Computed values

r²SCAN-D4/SMD//B3LYP-D4 predicts that Si–N bond cleavage by aqueous HF2⁻ in the silicon nitride cluster model Si(OH)3-NH2 (extra explicit waters: 3, etchant: 1 M, mechanism: associative) (remark: this method missed its lab check; ωB97M-V's Si-N barriers are far below those from measured etch rates) has a Gibbs energy barrier at 25 °C (largest rise from the reactants or any minimum reached first) of 21.4 kJ/mol and a log10 of the Eyring rate per bond in s⁻¹ (25 °C, 1 mol/L of etchant) of 9.1.
ωB97M-V/SMD//B3LYP-D4 gives the wet-etch step in which aqueous OH⁻ cleaves SiHF2-H at the Si-H bond (extra explicit waters: 3, etchant: 1 M, mechanism: associative) (remark: this method missed its lab check; another path, with a much lower barrier, may be taken instead) a Gibbs energy barrier at 25 °C (largest rise from the reactants or any minimum reached first) of 78.8 kJ/mol and a log10 of the Eyring rate per bond in s⁻¹ (25 °C, 1 mol/L of etchant) of -1.0.
ωB97M-V/C-PCM//B3LYP-D4 predicts that the cleavage of the Si–N bond of the silicon nitride cluster model Si(NHSiH3)(NH2)2-NH2 by HF in aqueous solution (3 additional explicit H₂O, etchant at 1 mol L⁻¹, alternative pathway (associative) rather than the lowest found) (remark: this method missed its lab check; ωB97M-V's Si-N barriers are far below those from measured etch rates) has a Gibbs energy barrier at 25 °C (largest rise from the reactants or any minimum reached first) of 24.4 kJ/mol.
ωB97M-V/SMD//B3LYP-D4 gives the aqueous cleavage of the Si-Si bond of Si(AsH2)(SiH3)(OH)-SiH3 (a cluster model of silicon with arsenic) by HF (3 additional explicit H₂O, etchant at 1 mol L⁻¹, alternative pathway (associative) rather than the lowest found) (remark: this method missed its lab check) a Gibbs energy barrier at 25 °C (largest rise from the reactants or any minimum reached first) of 96.8 kJ/mol.
PBE0-D3(BJ)/SMD//B3LYP-D4 gives the Zn-O bond-breaking reaction between HF and Zn(OH)(H2O)2-OIn(OH)2(H2O) in water (model cluster for oxides of In, Ga, Zn or Sn, including IGZO and ITO) (3 additional explicit water molecules, 1 M etchant, pathway in which the metal first binds the incoming group) (remark: this method missed its lab check; the metal has fewer neighbors than in many solids, so may react far more easily than its film; the metal may hold too few waters; ωB97M-V's barriers on metals are below measured ones; forms with a further bridge, which can be much lower, were left out) a Gibbs energy barrier at 25 °C (largest rise from the reactants or any minimum reached first) of 30.9 kJ/mol and a log10 of the Eyring rate per bond in s⁻¹ (25 °C, 1 mol/L of etchant) of 7.4.
LC-ωPBE-D3(BJ)/SMD//B3LYP-D4 gives the aqueous oxidation of the Si-As bond of Si(OH)3-AsH2 (a cluster model of arsenic-doped silicon) by H2O2 (+3 explicit H₂O, c(etchant) = 1 mol/L, stepwise oxidation, alternative to the most favorable path found) (remark: this method missed its lab check) a Gibbs energy barrier at 25 °C (largest rise from the reactants or any minimum reached first) of 146.6 kJ/mol.
ωB97M-V/C-PCM//B3LYP-D4 gives the aqueous cleavage of the Ga-N bond of Ga(OH)2(H2O)-NHGa(OH)2(H2O) (a cluster model of GaN) by F⁻ (3 further explicit waters, etchant at 1 mol/L, a path on which the metal first binds the new group) (remark: this method missed its lab check; the metal has fewer neighbors than in many solids, so may react far more easily than its film; the metal may hold too few waters; ωB97M-V's barriers on metals are below measured ones; forms with a further bridge, which can be much lower, were left out) a Gibbs energy barrier at 25 °C (largest rise from the reactants or any minimum reached first) of 41.5 kJ/mol and a log10 of the Eyring rate per bond in s⁻¹ (25 °C, 1 mol/L of etchant) of 5.5.
ωB97M-V/SMD//B3LYP-D4 gives B–O bond cleavage in B(OH)F-OSi(OH)3 (a borosilicate glass cluster model) by HF in aqueous solution (extra explicit waters: 3, etchant: 1 M, mechanism: associative) (remark: this method missed its lab check) a Gibbs energy barrier at 25 °C (largest rise from the reactants or any minimum reached first, even off the path) of 44.9 kJ/mol and a log10 of the Eyring rate per bond in s⁻¹ (25 °C, 1 mol/L of etchant) of 4.9.
ωB97M-V/SMD//B3LYP-D4 predicts that the aqueous cleavage of the Ge-H bond of GeH(SiH3)(OH)-H (a cluster model of SiGe) by HF (3 further explicit waters, etchant at 1 mol/L, an alternative to the lowest path found, direct path with no adduct) (remark: this method missed its lab check; ωB97M-V's barriers for Ge and SiGe are far above those from measured etch rates) has a Gibbs energy barrier at 25 °C (largest rise from the reactants or any minimum reached first) of 128.9 kJ/mol.
r²SCAN-D4/SMD//B3LYP-D4 gives aqueous-phase scission of the silicon–oxygen bond in SiF3-OSiH3 (a molecular model for SiO2) by the H2F3⁻ ion (extra explicit waters: 3, etchant: 1 M, mechanism: associative) (remark: this method missed its lab check) a Gibbs energy barrier at 25 °C (largest rise from the reactants or any minimum reached first) of 26.0 kJ/mol and a log10 of the Eyring rate per bond in s⁻¹ (25 °C, 1 mol/L of etchant) of 8.2.
ωB97M-V/C-PCM//B3LYP-D4 gives Si–Si scission by OH⁻(aq) at SiHF-Si in a Si(100) cluster model (edge site, H-terminated Si10 cage) (extra explicit waters: 3, etchant: 1 M, mechanism: associative) (remark: this method missed its lab check; rough, as its top isn't a saddle) a Gibbs energy barrier at 25 °C (largest rise from the reactants or any minimum reached first) of 38.6 kJ/mol and a log10 of the Eyring rate per bond in s⁻¹ (25 °C, 1 mol/L of etchant) of 6.0.
PBE0-D3(BJ)/SMD//B3LYP-D4 predicts that the aqueous cleavage of the Si-O bond of Si(OH)F2-OSiH3 (a cluster model of SiO2) by OH⁻ with N(CH3)4⁺ (3 further explicit waters, etchant at 1 mol/L, its parts already together, associative path) (remark: this method missed its lab check) has a Gibbs energy barrier at 25 °C (largest rise from the reactants or any minimum reached first) of 57.8 kJ/mol and a log10 of the Eyring rate per bond in s⁻¹ (25 °C, 1 mol/L of preassociated etchant) of 2.7.
ωB97M-V/C-PCM//B3LYP-D4 predicts that the oxidation of the Si–Si bond in the silicon cluster model Si(SiH3)2(OH)-SiH3 by HO2⁻ in aqueous solution (1 M etchant, +6 explicit H2O, multi-step oxidation) (remark: this method missed its lab check) has a Gibbs energy barrier at 25 °C (largest rise from the reactants or any minimum reached first) of 33.5 kJ/mol and a log10 of the Eyring rate per bond in s⁻¹ (25 °C, 1 mol/L of etchant) of 6.9.
ωB97M-V/SMD//B3LYP-D4 gives the aqueous-phase reaction SiH2(OH)-Si(SiH3)(GeH3)2 + H2O (Si–Si cleavage, SiGe cluster model) (+3 explicit H2O, pure H2O, direct, no adduct) (remark: this method missed its lab check) a Gibbs energy barrier at 25 °C (largest rise from the reactants or any minimum reached first) of 83.2 kJ/mol and a log10 of the Eyring rate per bond in s⁻¹ (25 °C, in pure water) of -1.8.
r²SCAN-D4/SMD//B3LYP-D4 gives the Si–F bond-breaking reaction of SiF3-F with NH3 in water (extra explicit waters: 3, etchant: 1 M, mechanism: associative) (remark: this method missed its lab check) a Gibbs energy barrier at 25 °C (largest rise from the reactants or any minimum reached first) of 73.8 kJ/mol and a log10 of the Eyring rate per bond in s⁻¹ (25 °C, 1 mol/L of etchant) of -0.1.
r²SCAN-D4/SMD//B3LYP-D4 gives the Si-N bond-breaking reaction in wet etching of silicon nitride (modeled as a Si(OH)3-NHSiH3 cluster) by aqueous OH⁻ with N(CH3)4⁺ (3 more waters included explicitly, 1 mol dm⁻³ etchant with its components already associated, proceeds associatively, not by the lowest path found) (remark: this method missed its lab check; ωB97M-V's Si-N barriers are far below those from measured etch rates) a Gibbs energy barrier at 25 °C (largest rise from the reactants or any minimum reached first) of 63.5 kJ/mol.